Within DFT-PBEsol, monoclinic Hf0.25Zr0.75O2 (P21/c) with uncompensated O vacancies on 6.25% of O sites (stress-free, one quasi-random Zr24Hf8O60 cell) (remark: not checked against measurements) is found to have an energy relative to the polar orthorhombic Pca2_1 phase of -39.9 meV per formula unit.